First-principles data

Formula & Symmetry & System & Theory & Remark & Result \\
\hline
(2×2)-O/Ru(0001) (0.25 ML, hcp hollow) & - & surface Ru atom (bonded to 9 Ru, and to F of the adsorbate; 1.2 Å below the adsorbate-free surface's top heavy atom; one of 2 alike) beside intact adsorbed TiF4, coverage 0.99 × 10¹⁴ cm⁻² & PBEsol ΔSCF on r2SCAN+rVV10 geometries & its lab check passed, but had no case like this; a bond of the surface opens & core-level Ru 3d5/2 binding energy (from the Fermi level, calibrated to one measured line) 279.82 eV; core-level Ru 3d5/2 binding-energy shift (relative to the substrate's own line) -0.18 eV \\
ordered Hf0.5Zr0.5O2 & Pc, #7 & La–Y complex (La_Hf–Y_Zr), polar orthorhombic phase, Hf and Zr in alternate (001) planes, charge -1, spin 1/2, about C1 symmetry, nucleus: O with 2 Hf at 2.13 to 2.20 Å, 1 Zr at 2.27 Å and 1 O at 2.28 Å, with the most spin & r2SCAN on HSE06 geometries & this charge is never the stable one; the defect's images may have set the spin's place & quadrupole coupling eQVzz/h of ¹⁷O -7.42 MHz; net spin on the atom (in its Voronoi cell) 0.504 electrons \\
fluorinated MgO(111), with 13.1 bridging F per nm² & - & recoil ejection of Mg from the surface, surface-normal outward recoil, Mg with 3 Mg-O / 3 Mg-F bonds to the surface, 0.96 Å below the topmost atom, lateral cell 0.91 nm², 0 K & HSE06 on r2SCAN geometries & not checked against measurements & frozen-atom removal energy (to take neutral Mg far away with every atom frozen) 12.83 eV \\
α-quartz SiO2(0001) with 9.7 geminal silanols per nm² after substituting F for 9.7 OH per nm² & - & one impact of a neutral 50 eV Ar atom, normal incidence, impact parameter 1.19 Å to F (1.3 Å above the top) and 1.39 Å to Si (at the top), slab at 0 K, at the instant of peak force on the projectile & DFT-r2SCAN & not checked against measurements; one trajectory, not a mean & potential energy (relative to the slab at rest and the projectile far away) 23.64 eV \\
atomic H adsorbed on Al/Rh-terminated RhAl(110) precovered with 5.9 AlCl per nm² & - & 1.01 nm² of surface per periodic cell & rev-vdW-DF2 & this method missed its lab check on clean surfaces & formation energy (against H2(g)) -0.01 eV; change in adsorption energy from the clean surface (positive if weaker) 0.49 eV \\
initially bare Si(111), with adatoms and rest atoms (2×2), then modified (added H: 15.6 per nm²) & - & recoil ejection of SiH3 from the surface, 3.928 eV center-of-mass recoil of SiH3 along the outward normal, with its Si atom 0.73 Å below the highest atom and 1 Si-Si bond to the substrate, cell area 1.54 nm², T = 0 K, one trajectory & r2SCAN molecular dynamics & - & greatest force pulling the SiH3 back 2.10 eV/Å; rise of the SiH3 at the greatest force 0.76 Å; angle of its flight from the normal (as the SiH3 comes clear) 12 degrees; kinetic energy of its lateral motion (as the SiH3 comes clear) 0.01 eV; kinetic energy of its rotation and vibration (as the SiH3 comes clear) 0.00 eV; kinetic energy of the slab (as the SiH3 comes clear) 0.22 eV \\
the reactant complex of the gas-phase protolysis HfF4 + CH3C(O)OH → Hf(CH3C(O)O)F3 + HF & - & singlet & ωB97X-D3(BJ) & - & Hf-F distance (bond that the reaction breaks) 1.99 Å; Hf-F Mayer bond order (bond that the reaction breaks) 0.73; H-O distance (bond that the reaction breaks) 1.00 Å; H-O Mayer bond order (bond that the reaction breaks) 0.88; Hf-O distance (bond that the reaction forms) 2.27 Å; Hf-O Mayer bond order (bond that the reaction forms) 0.36 \\
a-GaZnO (Ga:Zn = 1:2) & - & O atom (neighbours Ga at 1.84 Å (which has 4 O), Zn at 1.91 Å (3 O), Zn at 1.92 Å (4 O); 3.41 Å from the defect) at an O vacancy (charge +2; the missing O was bonded to 1 Ga and 3 Zn; nearest metals Zn at 2.3 Å, Zn at 2.8 Å, Zn at 3.3 Å, Zn at 3.3 Å and Zn at 3.6 Å), broadened by 1 eV, energy scale aligned to the experimental peak of ZnO & r2SCAN with half a core hole & not checked against measurements; a learned potential made the glass; includes a lasting rearrangement of the glass & peak cross-section of the O K-edge absorption (1st of 4 peaks) 1.47 Mb; peak cross-section of the O K-edge absorption (2nd of 4 peaks) 0.88 Mb; peak cross-section of the O K-edge absorption (3rd of 4 peaks) 0.56 Mb; peak cross-section of the O K-edge absorption (4th of 4 peaks) 0.62 Mb \\
hydroxylated monoclinic ZrO2(-111), with 4.5 bridging OH per nm² & - & surface O atom (bonded to 3 Zr, and to C of the adsorbate; 1.2 Å below the adsorbate-free surface's top heavy atom) beside intact adsorbed CO2, coverage 0.75 per nm² & r2SCAN+rVV10 & a bond of the surface opens & shortest bond length O-Zr 2.25 Å; longest bond length O-Zr 2.39 Å; bond length O-C (to the adsorbate) 1.36 Å \\
interstitial O at the Σ7 (321)[-111] symmetric tilt grain boundary in bcc W & - & one O atom per 0.38 nm² of boundary, pulled along its normal at 0 K with the lateral lattice held, 60-site bicrystal 5.5 Å across at its narrowest with boundaries 13 Å apart, strain counted from the clean bicrystal's length, tension positive & DFT-r2SCAN & not fully relaxed & normal stress (at 15% strain) 16.2 GPa; normal stress (at 18% strain) 16.4 GPa \\
initially bare monoclinic HfO2(-111), then modified (O replaced by 2 Cl: 5.3 per nm²) & - & recoil ejection of HfCl3 from the surface, kick along the outward normal to the group HfCl3 as a whole, which has 3 Hf-Cl bonds to the surface and whose Hf lies 1.59 Å below the highest atom, 1.31 nm² cell at 0 K & r2SCAN molecular dynamics & not checked against measurements & outward kinetic energy left to the HfCl4 once it has escaped (estimated after a recoil of 1.787 eV) 0.02 eV; outward kinetic energy left to the HfCl4 once it has escaped (estimated after a recoil of 2.399 eV) 0.35 eV; outward kinetic energy left to the HfCl4 once it has escaped (estimated after a recoil of 3.314 eV) 0.75 eV; outward kinetic energy left to the HfCl4 once it has escaped (estimated after a recoil of 5.523 eV) 2.22 eV; outward kinetic energy left to the HfCl4 once it has escaped (estimated after a recoil of 9.205 eV) 4.86 eV \\
amorphous In-Ga-Zn oxide (In:Ga:Zn = 1:3:6) & - & O atom (bonded to 2 Ga and 1 Zn; 2.79 Å from the defect) at interstitial H (charge -1; as a hydroxyl; nearest metals Zn at 2.5 Å, Ga at 2.5 Å, Zn at 2.5 Å, Ga at 2.7 Å and Zn at 3.0 Å) & DFT-r2SCAN & such values missed their lab check; a learned potential made the glass; metals trap two of the electrons, and in HSE06 such forms are almost never as stable as charge +1; includes a lasting rearrangement of the glass & quadrupole coupling C_Q of ¹⁷O 3.97 MHz; field-gradient asymmetry η 0.81 \\
TaN(100) (cubic, clean, distorted) & - & C atom (bonded to N and 5 Ta of the surface) of reacted CF2 (split into C (on N and Ta) and 2 × F (on Ta)), coverage 0.65 × 10¹⁴ cm⁻² & r2SCAN+rVV10 & the thin slab distorts; the surface is metastable, as it has a lower form; other products may be lower & bond length C-N (to the surface) 1.38 Å; shortest bond length C-Ta (to the surface) 2.16 Å; longest bond length C-Ta (to the surface) 2.77 Å; height above the adsorbate-free surface's top heavy atom 0.2 Å \\
α-AlF3(01-12) at the hexacoordinated surface site & - & reaction Al(SCH3)2* + F* + CH3SH(g) → Al(SCH3)3* + HF(g) at a top Al atom (originally bonded to 6 F), simulation cell with a 1.92 nm² cross-section parallel to the surface & HSE06-D3(BJ)//r2SCAN+rVV10 & not checked against measurements; a state may be metastable & reaction energy of the ligand's uptake 1.68 eV \\
the reaction HCHO* → HCO* + H* on Mo(110) precovered with 6.2 I per nm² & - & 1.12 nm² cell & harmonic transition-state theory on optB88-vdW//rev-vdW-DF2 & the same calculation in rev-vdW-DF2 missed its lab check on clean surfaces' barriers; any barrier to entering the layer is left out & log10 of the reaction probability per collision from the gas (300 °C, if the layer doesn't block it) 0.0 \\
AlH3(N(CH3)3) adsorbed on Ir(111) precovered with 3.1 acac per nm² & - & 1.61 nm² cell, acac: acetylacetonate & RPBE//rev-vdW-DF2 & the same calculation in rev-vdW-DF2 missed its lab check on clean surfaces; a bond is so stretched that an adsorbate may be little more than its pieces; the layer rearranges into a higher form than its reference, and a lower one may exist; an adsorbed state may be short-lived; it may split as it lands; the layer has a lower arrangement that the search missed; the search may have missed a lower arrangement of the layer & adsorption energy (negative if bound) -1.21 eV \\
surface reaction Ni(CH2CHCH2)* + O* ⟶ Ni(CH2CHCH)* + OH* on the Ni(111) slab & - & - & optB88-vdW//rev-vdW-DF2 & this method puts whole depositions too far uphill & reaction energy (each species adsorbed separately) 0.32 eV \\
H-terminated Si0.5Ge0.5(100)-(2×1) with one H per dimer atom & - & reaction Si-H* + ZrCp(NMe2)3 → Si-Zr(C5H5)(NMe2)2* + HNMe2 (ligand exchange on a hydrogen-ended surface), cell cross-section 1.22 nm² parallel to the surface & transition-state theory on rev-vdW-DF2//r2SCAN+rVV10 & not checked against measurements; a lower path may exist; one random arrangement of the alloy & log10 of the rate constant of crossing the barrier in s⁻¹ (from the adsorbed state, 100 °C) 6.0; log10 of the rate constant of crossing the barrier in s⁻¹ (from the adsorbed state, 200 °C) 7.3; log10 of the rate constant of crossing the barrier in s⁻¹ (from the adsorbed state, 300 °C) 8.2; log10 of the rate constant of crossing the barrier in s⁻¹ (from the adsorbed state, 400 °C) 8.9 \\
Se vacancy with added H near the interface of amorphous Al2O3 on monolayer WSe2 & - & z = 1.6 Å into the WSe2 monolayer, with z = 0 at interface 1 & HSE06+D3(BJ) & one site in one model; this method missed its lab check & isotropic W-183 hyperfine coupling of the atom with the most spin (charge state -2) -43.1 MHz \\
alpha-Al2O3 & - & substitutional Zr on the Al site (Zr_Al), neutral charge state, 1 unpaired electron, defect concentration 1 × 10²⁰ cm⁻³, T = 300 K, RTA & PBEsol (partly with r2SCAN force constants) + T-matrix and Boltzmann transport & the same calculation in r2SCAN missed its lab check; leaves out scattering by the defect's spin or reorientation; sensitive to a small gap between the defect's levels & phonon frequency (below which 50% of the heat is carried) 4.3 THz; phonon mean free path (below which 50% of the heat is carried) 35 nm \\
ZnSe & - & Au in an interstitial position (Au_i) & DFT-HSE06 & - & distance from the Au atom to its nearest neighbour, Se (charge +1) 2.42 Å \\
reaction Hf(N(CH3)2)(NH3)(Cp)* → Hf(HN(CH3)2)(NH2)(Cp)* on Hf/N-terminated HfN(100) & - & - & r2SCAN+rVV10//rev-vdW-DF2 & the same calculation in rev-vdW-DF2 missed its lab check; only an estimate, as no saddle converged & activation barrier from the adsorbed reactant 1.38 eV \\
single V atom on unsupported 1H-phase MoTe2 monolayer with one substitutional O at an upper-face Te site & - & - & RPBE on r2SCAN+rVV10 geometries & the same calculation in r2SCAN+rVV10 missed its lab check & binding energy (at its deepest site, against the free atom, positive if bound) 3.20 eV; energy relative to the free atom (at the transition state for passing through) -0.79 eV; energy relative to an adatom on the pristine sheet (at its deepest site) -1.73 eV; energy relative to an adatom on the pristine sheet (at the transition state for passing through) 0.68 eV \\
amorphous indium gallium zinc oxide with an atomic ratio of In:Ga:Zn = 1:4:1 & - & O atom (bonded to 1 In, 1 Ga and 1 Zn; 3.30 Å from the defect) at an O vacancy (charge 0; the missing O was bonded to 1 In and 2 Ga; nearest metals Ga at 1.8 Å, In at 1.8 Å, Ga at 2.6 Å, Ga at 3.3 Å and Ga at 3.3 Å) & HSE06 on r2SCAN geometries & such values missed their lab check; a learned potential made the glass & quadrupole coupling C_Q of ¹⁷O 5.34 MHz \\